{"compound": "methylated amorphous SiO2 (a model of SiOCH), with 2.8 Si-CH3 and 1.4 OH per nm²", "system": "reaction C2F3O2* + H2 → CF3COOH + H* at a full inhibitor layer of CF3COOH (bound by CF3COOH + OH* → C2O2F3* + H2O; 0.7 per nm²), 1.45 nm² cell, gas at 10 Pa", "method": "transition-state theory on optB88-vdW//r²SCAN+rVV10", "remark": "r2SCAN+rVV10 missed its lab check on layers' densities and losses; one patch of a glass that a learned potential made; the slab may have a lower form", "activation energy for reaction out of the adsorbed state from the Arrhenius equation at 250 °C [eV]": 1.87, "log10 of the forward rate constant from the adsorbed state (s⁻¹) at 250 °C": -9.0, "log10 of the rate constant of the reverse reaction in s⁻¹ at 250 °C": 2.3, "log10 of the reaction probability at 250 °C": -20.5}